Computed values

Compound; Space group; Case; Theory; Remark; (0/-1) defect level above the top of the valence band [eV]; (0/-1) defect level below the bottom of the conduction band [eV]
HfZrO4 (hafnium zirconate); Cmmm; F_O, on the 4g site with 1 Hf + 2 Zr neighbours at a mean 2.10 Å; DFT-HSE06; "a lower state may be missing; a charge may not be stable; the carriers may be the host's own; the host's gap may be too narrow; this method missed its lab check"; 5.25; 0.06